Task: estimate the DFT (r2SCAN) result for γ-tellurium dioxide.
Answer: mean electron mass 0.67 electron masses

Task: estimate the DFT (r2SCAN) result for rhombohedral NaLi₂CrF₆ (R3̄) (remark: doubtful).
Answer: mean electron mass 8.39 electron masses

Task: estimate the DFT-PBEsol result for tetragonal Sr₂LiAuO₄ (P4/mmm).
Answer: mean electron mass 1.05 electron masses

Task: estimate the DFT (r2SCAN) result for tetragonal Pb₃MgSe₄ (I4/mmm).
Answer: mean electron mass 0.18 electron masses

Task: estimate the DFT-PBEsol result for Mg4SiGe3P2As6 (P1) (+0.75% uniaxial strain along [001]).
Answer: mean electron mass 0.14 electron masses

Task: estimate the DFT (r2SCAN) result for tetragonal ordered Sr₀.₅Ca₀.₅F₂ (P4/mmm) (-1% biaxial strain in the (001) plane).
Answer: mean electron mass 0.58 electron masses

Q: What does DFT-PBEsol give for LaYTa2O8 (I-4)?
A: The mean electron mass is 2.50 electron masses.

Task: estimate the PBEsol+D3 result for rhombohedral ZnSiO₃ (zinc metasilicate) (R32).
Answer: mean electron mass 0.32 electron masses